DFT results

r²SCAN gives mode I cleavage on (111) in strontium oxide (No. 225) (cleaved between atomic layers 1.49 Å apart, one surface Sr-terminated and the other O-terminated) a traction at a rigid opening displacement of 1.05 Å of 42.0 GPa, a traction at a rigid opening displacement of 1.4 Å of 36.4 GPa, a traction at a rigid opening displacement of 1.9 Å of 20.6 GPa, a traction at a rigid opening displacement of 2.6 Å of 8.30 GPa and a traction at a rigid opening displacement of 3.6 Å of 2.65 GPa.